Calculated properties

r2SCAN+U gives Cr₃MgO₉ (Cc, No. 9) a magnetic moment of 0.00 μB/atom.
r²SCAN gives CrLi₄O₁₂Te₂V (P1, No. 1) a magnetic moment of 0.15 μB/atom.
r²SCAN gives GaPd₆V (P4/mmm, No. 123) a magnetic moment of 0.00 μB/atom.
r²SCAN gives MoRu₃V₂ (P4/mmm, No. 123) a magnetic moment of 0.10 μB/atom.